Calculated properties

Calculations on conduction electrons in rock-salt SrPo with r²SCAN + spin-orbit coupling yield a (S²σ/τ)_max at T = 300 K of 10 ×10¹⁰ W/(m K² s), a (S²σ/τ)_max at T = 600 K of 28 ×10¹⁰ W/(m K² s) and a (S²σ/τ)_max at T = 900 K of 50 ×10¹⁰ W/(m K² s).